Relaxed structures from a DFT study of an O vacancy near the interface of orthorhombic Hf0.5Zr0.5O2(100) on amorphous Al2O3

They can include metastable forms and reference structures, such as a clean host or a free molecule. Learned potentials proposed many of the starting structures, and made any amorphous part.

A periodic cell (Al54Hf25O180Zr25, charge +1, net moment 1 μB), relaxed in HSE06:
284
Lattice="11.3069 0 0 0.0483 11.343 0 0 0 24.4208" pbc="T T T"
O 6.204 1.599 0.102
O 7.109 3.968 0.078
O 3.614 8.175 0.114
O 7.545 8.663 0.083
O 4.487 10.767 0.091
O 1.387 3.391 0.166
O 4.701 4.495 0.23
O 8.63 6.102 0.166
O 10.072 10.075 0.385
O 8.952 2.183 0.468
O 11.133 6.462 0.512
O 1.811 10.992 0.512
Zr 6.404 11.118 0.949
Zr 1.907 1.639 1.135
Zr 4.144 6.382 1.052
Zr 8.869 4.253 1.152
Zr 11.099 8.315 1.231
Hf 1.075 5.066 1.416
Hf 9.862 0.62 1.55
Hf 5.537 3.047 1.468
Hf 7.554 7.215 1.499
Hf 3.244 9.733 1.463
O 3.774 1.827 1.802
O 8.15 10.96 1.958
O 10.648 4.046 2.073
O 1.532 8.617 2.075
O 5.925 6.192 2.234
O 9.445 7.931 2.417
O 0.41 1.148 2.488
O 2.791 5.653 2.52
O 5.079 10.226 2.466
O 7.304 3.42 2.572
O 6.049 1.226 2.711
O 3.85 8.011 2.737
O 1.622 3.409 2.789
O 8.364 5.676 2.793
O 10.546 10.302 2.871
O 0.375 6.422 3.092
O 7.094 8.556 3.093
O 2.642 10.957 3.114
O 9.39 1.784 3.202
O 4.877 3.962 3.216
Zr 4.34 0.64 3.725
Zr 8.787 9.66 3.703
Zr 11.143 2.896 3.777
Zr 2.107 7.434 3.785
Zr 6.588 5.136 3.859
Hf 7.555 1.852 4.078
Hf 3.069 4.091 4.114
Hf 9.882 6.375 4.075
Hf 5.325 8.654 4.086
Hf 0.799 10.901 4.099
O 3.189 2.032 4.634
O 7.733 11.125 4.633
O 10.016 4.348 4.668
O 5.454 6.624 4.71
O 0.955 8.868 4.656
O 0.153 1.289 5.125
O 2.415 5.834 5.125
O 9.219 8.109 5.087
O 4.694 10.397 5.117
O 6.938 3.545 5.188
O 5.812 1.304 5.38
O 1.316 3.554 5.412
O 8.1 5.838 5.383
O 3.56 8.129 5.388
O 10.384 10.376 5.447
O 8.85 2.043 5.824
O 4.349 4.31 5.844
O 11.133 6.584 5.81
O 6.633 8.87 5.8
O 2.098 11.101 5.832
Zr 1.95 1.791 6.402
Zr 8.746 4.091 6.41
Zr 4.228 6.369 6.406
Zr 11.008 8.636 6.4
Zr 6.51 10.905 6.387
Hf 9.978 0.623 6.722
Hf 5.494 2.882 6.745
Hf 0.961 5.15 6.723
Hf 7.762 7.428 6.712
Hf 3.257 9.703 6.742
O 3.778 1.735 7.312
O 10.576 4.003 7.311
O 6.075 6.282 7.266
O 1.529 8.605 7.312
O 8.312 10.84 7.321
O 0.452 1.123 7.735
O 2.728 5.677 7.714
O 7.261 3.424 7.763
O 9.523 7.964 7.765
O 5.048 10.215 7.796
O 6.14 1.164 8.046
O 8.445 5.684 7.994
O 3.892 7.966 8.012
O 10.644 10.211 8.041
O 1.606 3.4 8.058
O 9.406 1.782 8.486
O 4.904 3.997 8.493
O 0.38 6.309 8.456
O 7.173 8.533 8.461
O 2.69 10.825 8.504
Zr 4.386 0.592 9.041
Zr 11.104 2.874 9.046
Zr 6.627 5.165 9.014
Zr 2.115 7.392 9.004
Zr 8.852 9.72 9.075
Hf 0.823 10.827 9.297
Hf 7.607 1.859 9.418
Hf 3.099 4.013 9.36
Hf 9.881 6.398 9.353
Hf 5.39 8.582 9.399
O 5.381 6.546 9.84
O 0.952 8.825 9.944
O 3.209 1.98 9.953
O 10.077 4.378 10.004
O 7.725 11.175 9.986
O 0.198 1.202 10.309
O 7.034 3.598 10.35
O 2.449 5.74 10.25
O 9.3 8.125 10.427
O 4.745 10.341 10.512
O 8.071 5.89 10.557
O 10.314 10.44 10.64
O 5.749 1.352 10.727
O 1.313 3.491 10.721
O 3.529 8.068 10.674
O 6.765 8.898 11.031
O 8.896 2.034 11.172
O 4.359 4.246 11.234
O 11.132 6.632 11.186
O 2.113 10.942 11.202
Zr 1.871 1.584 11.527
Zr 4.105 6.28 11.633
Zr 8.628 4.162 11.659
Zr 11.057 8.764 11.652
Zr 6.529 10.875 11.696
Hf 0.82 5.079 11.878
Hf 7.872 7.417 11.964
Hf 3.381 9.565 12.071
Hf 10.014 0.625 12.176
Hf 5.319 2.739 12.223
O 5.908 6.797 12.358
O 10.467 4.16 12.655
O 2.358 5.964 12.748
O 8.438 10.692 12.719
O 3.4 1.99 12.774
O 1.505 8.556 12.826
O 0.385 1.666 12.941
O 7.09 3.388 12.971
O 8.326 5.712 13.112
O 9.662 8.1 13.144
O 11.121 10.367 13.116
O 6.093 0.917 13.229
O 5.201 9.837 13.185
O 3.841 7.75 13.451
O 7.366 8.254 13.841
O 9.42 1.992 13.909
Al 10.954 3.014 13.941
O 1.367 3.897 13.931
Al 5.646 7.705 13.922
O 2.88 10.473 13.905
O 4.413 3.799 14.144
Al 2.149 7.189 14.084
Al 8.655 9.509 14.076
Al 2.883 2.919 14.198
Al 1.217 9.922 14.172
Al 7.888 2.7 14.364
O 0.346 6.458 14.548
Al 7.694 5.712 14.756
O 5.939 6.057 14.82
Al 10.155 7.362 14.754
Al 4.278 9.86 14.817
Al 6.352 0.304 14.852
Al 4.477 5.15 15.227
O 1.768 8.514 15.333
O 7.744 10.533 15.272
O 8.086 4.112 15.424
Al 0.97 4.993 15.417
O 2.78 5.83 15.368
O 10.039 9.057 15.42
O 6.955 1.783 15.507
O 5.236 8.491 15.509
O 2.391 2.134 15.599
O 10.803 3.9 15.587
O 0.805 10.957 15.632
O 8.902 6.602 15.747
O 4.962 11.206 15.793
Al 1.632 0.917 16.463
Al 11.047 9.946 16.596
Al 9.371 3.987 16.66
O 4.443 4.879 16.975
Al 6.093 8.135 17.025
Al 2.331 8.726 17.009
Al 8.237 10.293 16.953
Al 7.343 1.984 17.189
O 1.18 5.235 17.23
O 9.095 2.313 17.262
O 6.634 6.46 17.45
O 7.812 8.641 17.36
O 9.841 10.898 17.435
Al 2.927 5.674 17.486
Al 4.42 11.019 17.517
O 2.728 0.337 17.743
O 7.311 0.279 17.741
O 0.5 1.386 17.742
Al 8.548 6.878 17.704
O 3.134 7.393 17.787
O 0.769 9.175 17.814
O 6.467 3.226 17.88
Al 5.939 4.85 17.929
O 5.218 9.413 17.914
O 9.002 5.078 17.994
Al 10.131 1.199 18.196
O 10.337 7.163 18.252
Al 0.214 5.853 18.591
O 5.089 0.412 18.947
Al 1.649 1.018 19.148
O 3.107 5.337 19.308
Al 0.059 8.336 19.309
Al 6.911 0.125 19.465
O 1.22 6.992 19.482
Al 4.975 9.178 19.638
O 1.697 2.791 19.727
O 5.872 4.926 19.692
O 7.996 6.804 19.713
O 10.197 2.088 19.76
O 10.869 4.711 19.765
Al 3.052 7.214 19.792
O 5.01 7.453 19.864
O 3.213 9.161 19.861
O 8.756 0.16 20.032
Al 9.06 5.124 19.965
O 0.533 11.171 19.977
O 9.839 8.903 20.13
Al 3.046 3.868 20.249
O 8.133 3.691 20.317
O 6.361 10.044 20.324
O 2.803 0.495 20.427
Al 4.469 1.087 20.449
O 6.807 1.633 20.379
O 4.452 2.84 20.363
Al 0.1 3.169 20.394
Al 6.33 6.445 20.353
Al 6.286 3.381 20.514
Al 8.602 1.968 20.644
Al 10.243 10.587 20.664
Al 2.06 10.22 20.754
O 0.825 8.93 20.977
Al 8.915 7.702 21.148
O 9.33 5.992 21.56
O 3.04 7.16 21.808
O 2.486 4.29 21.928
O 4.994 0.291 21.965
O 7.73 8.731 22.008
O 0.211 2.745 22.109
O 6.443 6.255 22.087
Al 6.32 10.29 22.1
O 6.259 3.523 22.313
O 8.745 2.057 22.405
O 0.464 6.36 22.448
Al 0.262 8.115 22.417
O 2.784 10.097 22.416
O 10.293 10.567 22.413
O 5.292 8.883 22.537
Al 2.119 5.897 22.651
Al 3.591 8.548 22.809
Al 1.779 2.975 22.917
O 9.852 7.991 22.883
Al 3.641 0.136 23.116
Al 6.596 7.783 23.108
Al 10.06 5.995 23.296
O 2.722 1.594 23.373
Al 7.325 2.494 23.434
Al 10.186 2.469 23.418
Al 6.066 4.985 23.424
Al 8.839 9.586 23.408
O 7.414 10.864 23.394
O 10.039 4.221 23.781
O 0.802 8.939 23.838
Al 0.236 10.679 23.828
O 11.13 1.097 24.241
O 5.919 6.69 24.334
O 2.422 5.824 24.375

A periodic cell (Al54Hf25O180Zr25), relaxed in HSE06:
284
Lattice="11.3069 0 0 0.0483 11.343 0 0 0 24.4208" pbc="T T T"
O 6.206 1.598 0.097
O 7.115 3.965 0.055
O 3.618 8.175 0.115
O 7.544 8.666 0.093
O 4.488 10.773 0.092
O 1.386 3.394 0.163
O 4.704 4.493 0.229
O 8.635 6.101 0.166
O 10.079 10.07 0.387
O 8.973 2.182 0.478
O 11.141 6.457 0.51
O 1.815 10.992 0.509
Zr 6.411 11.116 0.95
Zr 1.913 1.641 1.129
Zr 8.873 4.246 1.147
Zr 4.149 6.384 1.052
Zr 11.105 8.31 1.225
Hf 1.081 5.064 1.415
Hf 9.87 0.617 1.548
Hf 5.541 3.045 1.464
Hf 7.56 7.21 1.498
Hf 3.248 9.733 1.461
O 3.779 1.829 1.798
O 8.157 10.961 1.955
O 10.653 4.05 2.073
O 1.537 8.615 2.071
O 5.932 6.185 2.232
O 9.454 7.926 2.413
O 0.418 1.145 2.482
O 2.8 5.648 2.517
O 5.087 10.221 2.46
O 7.309 3.416 2.559
O 6.054 1.223 2.708
O 3.856 8.007 2.733
O 1.629 3.406 2.786
O 8.372 5.672 2.792
O 10.551 10.3 2.877
O 0.386 6.419 3.089
O 7.102 8.553 3.087
O 2.65 10.954 3.112
O 9.4 1.784 3.201
O 4.884 3.957 3.212
Zr 4.349 0.635 3.726
Zr 8.794 9.653 3.704
Zr 11.153 2.891 3.777
Zr 2.116 7.432 3.786
Zr 6.597 5.13 3.859
Hf 7.566 1.845 4.076
Hf 3.078 4.087 4.114
Hf 9.893 6.368 4.073
Hf 5.334 8.651 4.083
Hf 0.807 10.896 4.102
O 3.201 2.029 4.63
O 7.747 11.123 4.627
O 10.03 4.342 4.665
O 5.464 6.62 4.702
O 0.967 8.865 4.655
O 0.163 1.285 5.12
O 2.426 5.831 5.12
O 9.232 8.103 5.08
O 4.703 10.392 5.108
O 6.949 3.537 5.178
O 5.823 1.296 5.378
O 1.33 3.549 5.412
O 8.112 5.827 5.375
O 3.572 8.125 5.384
O 10.401 10.369 5.455
O 8.862 2.035 5.82
O 4.361 4.306 5.837
O 11.147 6.579 5.806
O 6.65 8.867 5.78
O 2.11 11.099 5.827
Zr 1.96 1.787 6.407
Zr 8.759 4.083 6.411
Zr 4.239 6.365 6.407
Zr 11.018 8.63 6.411
Zr 6.522 10.898 6.389
Hf 9.985 0.614 6.731
Hf 5.501 2.875 6.744
Hf 0.975 5.148 6.727
Hf 7.777 7.422 6.703
Hf 3.266 9.701 6.742
O 3.786 1.731 7.309
O 10.591 4.002 7.309
O 6.088 6.272 7.252
O 1.541 8.605 7.312
O 8.321 10.835 7.317
O 0.464 1.116 7.729
O 7.269 3.418 7.746
O 2.743 5.675 7.708
O 9.534 7.952 7.755
O 5.056 10.212 7.778
O 6.148 1.159 8.045
O 8.46 5.675 7.985
O 3.906 7.963 8.006
O 1.622 3.396 8.062
O 10.644 10.206 8.055
O 7.176 8.527 8.42
O 9.419 1.788 8.478
O 4.915 3.988 8.489
O 0.401 6.307 8.451
O 2.699 10.824 8.499
Zr 6.642 5.161 9.008
Zr 2.14 7.385 9.015
Zr 4.401 0.579 9.05
Zr 11.122 2.867 9.051
Zr 8.838 9.702 9.099
Hf 0.836 10.809 9.303
Hf 7.622 1.852 9.416
Hf 3.119 3.999 9.375
Hf 9.902 6.385 9.352
Hf 5.407 8.569 9.399
O 5.393 6.533 9.828
O 0.97 8.817 9.94
O 3.227 1.97 9.966
O 10.096 4.37 10.005
O 7.749 11.186 9.973
O 2.476 5.733 10.246
O 0.217 1.189 10.3
O 7.066 3.599 10.323
O 9.342 8.108 10.41
O 8.088 5.888 10.546
O 4.776 10.328 10.474
O 5.763 1.352 10.732
O 1.325 3.481 10.722
O 3.55 8.061 10.675
O 10.326 10.43 10.652
O 6.872 8.905 10.943
O 8.915 2.03 11.166
O 4.379 4.232 11.243
O 11.153 6.619 11.181
O 2.15 10.932 11.22
Zr 1.877 1.558 11.536
Zr 4.113 6.277 11.65
Zr 8.625 4.153 11.656
Zr 11.082 8.757 11.659
Zr 6.527 10.85 11.698
Hf 0.814 5.057 11.888
Hf 7.891 7.416 11.959
Hf 3.434 9.53 12.134
Hf 10.015 0.615 12.181
Hf 5.295 2.704 12.249
O 5.913 6.875 12.324
O 10.454 4.148 12.657
O 2.352 5.946 12.743
O 8.446 10.701 12.726
O 3.379 1.992 12.804
O 1.516 8.553 12.823
O 0.38 1.665 12.936
O 7.083 3.341 12.956
O 5.289 9.694 13.025
O 8.3 5.694 13.097
O 9.685 8.093 13.129
O 11.14 10.37 13.12
O 6.013 0.86 13.238
O 3.819 7.708 13.438
O 7.406 8.251 13.839
O 9.415 1.987 13.918
Al 10.945 3.006 13.947
O 1.348 3.902 13.928
Al 5.627 7.877 13.853
O 2.931 10.427 13.953
Al 2.121 7.179 14.08
Al 8.659 9.521 14.086
Al 2.868 2.939 14.217
O 4.398 3.819 14.151
Al 1.228 9.921 14.185
Al 7.883 2.698 14.371
O 0.324 6.429 14.519
Al 7.664 5.742 14.743
Al 10.162 7.371 14.748
O 5.923 6.109 14.785
Al 6.289 0.278 14.872
Al 4.476 5.202 15.203
O 1.681 8.489 15.329
Al 4.015 9.842 15.262
O 7.718 10.533 15.272
O 8.057 4.126 15.415
Al 0.949 4.988 15.419
O 2.758 5.837 15.369
O 10.033 9.07 15.407
O 6.936 1.771 15.489
O 5.257 8.538 15.497
O 2.334 2.167 15.608
O 10.783 3.894 15.589
O 0.812 10.978 15.642
O 8.909 6.598 15.732
O 4.946 11.254 15.871
Al 1.608 0.951 16.505
Al 11.045 9.954 16.593
Al 9.344 3.989 16.653
O 4.441 4.92 16.955
Al 6.12 8.137 17
Al 2.371 8.818 16.996
Al 8.217 10.3 16.951
Al 7.302 1.98 17.177
O 1.164 5.24 17.227
O 9.054 2.32 17.265
O 7.845 8.631 17.334
O 6.647 6.459 17.435
O 9.822 10.902 17.422
Al 2.913 5.704 17.46
Al 4.297 10.941 17.561
Al 8.557 6.881 17.674
O 7.294 0.285 17.751
O 2.708 0.49 17.823
O 0.445 1.407 17.762
O 3.097 7.416 17.794
O 0.765 9.205 17.822
O 6.433 3.224 17.883
Al 5.928 4.86 17.912
O 5.311 9.393 17.943
O 8.988 5.082 17.989
Al 10.082 1.198 18.209
O 10.333 7.17 18.241
Al 0.21 5.865 18.591
O 5.041 0.316 19
Al 1.61 1.061 19.177
O 3.097 5.349 19.292
Al 0.058 8.351 19.293
Al 6.88 0.112 19.463
O 1.206 7.001 19.496
Al 5.002 9.191 19.645
O 1.667 2.827 19.738
O 5.854 4.936 19.678
O 7.986 6.805 19.721
O 10.173 2.115 19.767
O 10.848 4.733 19.767
Al 3.047 7.236 19.756
O 4.993 7.463 19.889
O 3.227 9.202 19.851
O 8.759 0.173 20.014
Al 9.038 5.134 19.957
O 0.511 11.188 19.993
O 9.837 8.902 20.134
Al 3.035 3.884 20.235
O 4.434 2.837 20.338
O 8.108 3.701 20.316
O 6.791 1.632 20.362
Al 0.072 3.196 20.4
Al 6.315 6.449 20.351
O 6.399 10.03 20.359
O 2.754 0.537 20.488
Al 4.432 1.083 20.455
Al 6.262 3.381 20.485
Al 8.582 1.976 20.636
Al 10.232 10.59 20.665
Al 2.054 10.237 20.755
O 0.826 8.944 20.976
Al 8.913 7.697 21.145
O 9.321 5.989 21.565
O 3.031 7.173 21.81
O 2.493 4.294 21.928
O 4.987 0.299 21.971
O 7.741 8.713 22.027
O 0.202 2.754 22.112
O 6.429 6.253 22.086
Al 6.31 10.302 22.116
O 6.228 3.522 22.294
O 8.727 2.061 22.403
O 0.466 6.354 22.447
Al 0.271 8.111 22.408
O 2.784 10.096 22.42
O 10.276 10.564 22.416
Al 2.124 5.901 22.647
O 5.295 8.888 22.552
Al 3.591 8.55 22.807
Al 1.775 2.978 22.911
O 9.865 7.984 22.891
Al 3.631 0.138 23.118
Al 6.597 7.78 23.11
Al 10.061 5.996 23.292
O 2.72 1.601 23.382
Al 7.294 2.5 23.404
Al 10.177 2.466 23.417
Al 6.058 4.984 23.414
Al 8.841 9.577 23.407
O 7.415 10.862 23.4
O 10.037 4.22 23.778
O 0.807 8.938 23.832
Al 0.235 10.674 23.822
O 11.132 1.091 24.23
O 5.923 6.688 24.335
O 2.429 5.826 24.373
